{"compound": "scheelite-type SrCrO4", "system": "tungsten substituting for chromium (W_Cr), sublattice concentration 1/4", "method": "HSE06", "energy of substitution [eV]": -2.83}
{"compound": "Cs3SbTe3", "space_group": "R3m", "system": "germanium substituting for antimony (Ge_Sb), sublattice concentration 1/4", "method": "r²SCAN", "energy of substitution [eV]": 0.70}